Simulation summary

Task: estimate the r2SCAN+rVV10 result for trigonal MgZr2N2Cl4 (P-3m1, no. 164).
Answer: crystal density 3.68 g/cm3, signed distance to the hull of all other phases (positive above) 1 meV/atom and cohesive energy 5.38 eV atom⁻¹

Q: What does r2SCAN meta-GGA give for monoclinic YTi3N5 (Cm, no. 8)?
A: The magnetization M is 0.00 μB per atom.